Simulation summary

Compound & Symmetry & System & Functional & Remark & Result \\
\hline
Cs4CdZnPb2 & C2/m & neutral Cd vacancy, 32-atom cell & HSE06 hybrid DFT & - & calculated gap between filled and empty levels 0.187 eV \\
SbTe & P$\bar{3}$m1 & $\mathrm{Ga_{Sb}}$ (site 2 of 3), 16.7% Ga & r2SCAN meta-GGA & - & calculated gap between filled and empty levels 0.000 eV \\
In$_3$Ga$_5$As$_8$ & R3m & $\mathrm{V_{As}}^{×}$ (site 6 of 8), 48-atom cell & r2SCAN meta-GGA & - & calculated gap between filled and empty levels 0.000 eV \\
Sn$_3$Ge$_3$Se$_4$Te$_2$ & Cm & $\mathrm{As_{Te}}$ (next to 4 Ge and 2 Sn), 25% As & HSE06 hybrid DFT & - & calculated gap between filled and empty levels 0.000 eV \\
Hf$_4$ZrS$_6$Se$_4$ & P3m1 & $\mathrm{Te_{Se}}$ (site 2 of 4), 1 in 12 & DFT-LDA & - & calculated gap between filled and empty levels 0.131 eV \\
In$_8$P$_5$As$_2$Sb & Amm2 & $\mathrm{Sb_{In}}^{×}$ (site 2 of 4), 32-atom cell & r2SCAN meta-GGA & - & calculated gap between filled and empty levels 0.000 eV \\
ZnMn$_2$SnO$_6$ & R3 & - & HSE06 hybrid DFT & - & calculated gap between filled and empty levels 1.131 eV; largest spin moment on one atom 4.447 μB \\
Rh$_2$BiTe$_3$ & P$\bar{3}$ & $\mathrm{P_{Te}}$, 1 in 18 & optPBE-vdW & - & calculated gap between filled and empty levels 0.000 eV \\
K3Au3As2 & R-3m & Pb substituting for Au, 1 in 12 & TM & - & calculated gap between filled and empty levels 0.000 eV \\
Pb$_3$SnSe$_2$Te$_2$ & P4mm & $\mathrm{In_{Sn}}$, 1 in 4 & SOGGA & - & calculated gap between filled and empty levels 0.000 eV \\
ZrTiSi$_2$Se$_2$ & P4mm & $\mathrm{Si_{Se}}^{×}$ (4-fold site), 24-atom cell & HSE06 hybrid DFT & - & calculated gap between filled and empty levels 0.000 eV \\
TaNb$_2$P$_3$ & Cm & $\mathrm{H_{i}}^{×}$, 48-atom cell & HSE06 hybrid DFT & - & calculated gap between filled and empty levels 0.000 eV \\
BaCoP2O7 & P-1 & Sb substituting for P (site 2 of 2), 1 in 8 & HSE06 hybrid DFT & doubtful: two programs disagree under PBEsol & calculated gap between filled and empty levels 4.343 eV \\
epsilon-CoSi & - & $\mathrm{Ti_{Co}}$, 1 in 16 & OFR2 & doubtful: the moment doesn't fit the electron count, so bands are partly filled on this k-mesh & calculated gap between filled and empty levels 0.000 eV \\
SrBi$_2$O$_6$ & P6$_3$/mcm & $\mathrm{V_{O}}^{×}$, 36-atom cell & optB86b-vdW & - & calculated gap between filled and empty levels 0.258 eV \\
Ag$_3$AsS$_4$ & Pmn2$_1$ & - & HSE06 hybrid DFT & - & calculated gap between filled and empty levels 1.603 eV \\